Calculated properties

Al2PSb (space group R3m), biaxially strained by -0.8% in the (0001) plane; PET-MAD-S 1.6 (machine-learned potential); min. optical phonon freq. at Γ (imag. as negative): 74.78 1/cm
Ga2Al3N2As3 (space group Cm); MACE-MPA-0+D3(BJ) (machine-learned potential) (remark: doubtful: it relaxed to a cell whose proportions differ from the given one's by over 8%); min. optical phonon freq. at Γ (imag. as negative): 63.65 1/cm